First-principles data

TiReS4 in P-6m2, hexagonal, at the lattice parameters of WReS4 | PBE+D3(BJ) | magnetic moment per atom 0.07 μB per atom
SmSbTe in P4/nmm, +3% biaxial strain in the (110) plane | DFT (PBE) | D(E) averaged from about 0.2 eV below to about 0.2 eV above EF 2.514 states/eV per atom | DOS spin polarization near EF 79.20 % | largest local spin magnetic moment μ_spin 5.349 μ_B | strain energy per atom 14.88 meV/atom | mean biaxial stress (tension positive) 2.507 GPa
Al4TeSe2S, 2D slab, in-plane uniaxial ε = +4%, ⊥ shortest lattice translation | PBEsol+D3 (remark: doubtful) | conduction band minimum below the vacuum level 4.00 eV
ScBN2 in P3m1, trigonal | DFT (PBEsol) | lowest zone-center optical phonon frequency (negative if imaginary) 162.5 cm^-1
ordered In0.5Ga0.5Se, 2D slab, uniaxially strained by +3.2% along a shortest lattice vector | DFT (PBEsol) | strain energy per atom 5.536 meV/atom | σ2D (uniaxial, tensile positive) 1.708 N/m
Zr3CN in R-3, rhombohedral | PET-OMat-S (machine-learned potential) | cell volume per atom 15.0 A^3/atom
CuInGeSe4 in I-4 | DFT (PBEsol) | cell volume per atom 24.8 A^3/atom
Sn4SSeTe2 in Pm, monoclinic, ε_biax = +1.6% in the (001) plane, all other strains zero | GW (G₀W₀@PBE) | computed minimum direct band gap 1.228 eV
MoS2, sheet, +0.5% biaxial strain in its plane | hybrid DFT (HSE06) | vacuum work function 6.06 eV
HfTaO4 in P-4m2 | DFT (PBE) (remark: doubtful: it includes the strain energy of another functional's geometry) | heat of formation -2.94 eV/atom
rocksalt LaAs in Fm-3m, cubic | DFT (PBEsol) | length of lattice vector a 6.113 Å | density ρ 6.218 g/cm3 | mean nearest-neighbor separation 3.056 Å | minimum first-shell coordination distance d_min of La 3.056 Å | maximum distance from La to its first-shell neighbors 3.056 Å; vs experiment: a = 6.13 Å (NaCl type (B1))
MoSiC2 in P3m1, at 16 GPa | DFT (r2SCAN) | D(E) averaged from about 0.2 eV below to about 0.2 eV above EF 0.406 states/eV per atom
CuIn2SnO6 in P-6m2, hexagonal, external pressure of 20 GPa | hybrid DFT (HSE06) | magnetic moment per atom 0.11 μB per atom
Hf2TiSe6 in P-3m1, trigonal, +0.8% isotropic strain within the (11-20) plane | DFT-LDA (remark: doubtful) | D(E) averaged from about 0.2 eV below to about 0.2 eV above EF 0.171 states/eV per atom
Mn6IrNiN2 in P4/mmm, tetragonal, external pressure of 10 GPa | MACE-MPA-0 (machine-learned potential) | cell volume per atom 10.2 A^3/atom
HfZrSiO6 in P3m1, trigonal | DFT (PBE) | lowest zone-center optical phonon frequency (negative if imaginary) -313.2 cm^-1 | ⟨ε∞⟩ 5.528 | long-wavelength refractive index n∞ averaged over polarisation directions 2.351 | extraordinary minus ordinary refractive index 0.036
Nb3RuN4 in P3m1, trigonal | PW91+SOC | D(E) averaged from about 0.2 eV below to about 0.2 eV above EF 0.433 states/eV per atom
Ag3NbS4 in P-43m, cubic | DFT (PBE) | density ρ 4.011 g/cm3 | mean nearest-neighbor separation 2.424 Å | length of lattice vector a 6.087 Å | avg. NN distance at the Ag site (4 neighbors) 2.554 Å
beta-P4S5, uniaxial strain ∥ [001]: -0.75% | r2SCAN+D3(BJ) | strain energy per atom 0.113 meV/atom | uniaxial stress (tension positive) -0.171 GPa
IrCuAl in C2/m | PET-MAD-S 1.6 (machine-learned potential) | lowest zone-center optical phonon frequency (negative if imaginary) 15.02 cm^-1
InAlS3 in R-3 | WC | reciprocal of the direction-averaged inverse hole effective mass 0.705 m₀
WReS4 in P-6m2, hexagonal | rev-vdW-DF2 | magnetic moment per atom 0.06 μB per atom
TaMo3N4 in P2/m, monoclinic | PET-OMAD-S (machine-learned potential) | heat of formation -0.76 eV/atom
Co2NiSi6 in I4/mmm, tetragonal | DFT (PBE) | cell volume per atom 13.0 A^3/atom